DFT results

[r2SCAN] CuIn3Si2 [Cmcm]: formation energy from the elements = 0.02 eV/atom